Calculated properties

With r2SCAN+rVV10, we obtain for a N₃Sc₂Ta(010) slab (space group Pnma, No. 62) a WF of 2.17 eV.
Calculations on a Bi₅Ir₂O₁₂(101̄) slab (space group C2/m, No. 12) with DFT-r2SCAN yield a WF of 4.23 eV.